Computed values

| crystal | space group | case | functional | result |
|---|---|---|---|---|
| Pb2Nb2O7 | Cmc2_1 | - | DFT-HSE06 | theoretical band gap 3.8 eV |
| YPt7Sb2 | I4/mmm | (001) slab | RPBE | adsorption energy of H by RPBE -0.273 eV; adsorption energy of CO by RPBE -1.16 eV; adsorption energy of H less that of CO by RPBE 0.89 eV |